Computed values

TaMoS (P4/nmm, No. 129) | r2SCAN meta-GGA | ρ: 9.96 g/cc | cohesive energy: 6.07 eV per atom | N(E_F): 0.731 per eV per atom
CsTlWO4 (C2/c, No. 15) | r2SCAN meta-GGA | ρ: 6.08 g/cc | cohesive energy: 5.22 eV per atom
Mg2Ir3Zn (P63/mmc, No. 194) | r2SCAN meta-GGA | ρ: 11.96 g/cc | E_hull (compound itself excluded from the hull): 94 meV per atom | cohesive energy: 4.65 eV per atom | N(E_F): 0.64 per eV per atom
CuSbBr (R-3m, No. 166) | r²SCAN+rVV10 | ρ: 5.57 g/cc | E_hull (compound itself excluded from the hull): 69 meV per atom | cohesive energy: 3.03 eV per atom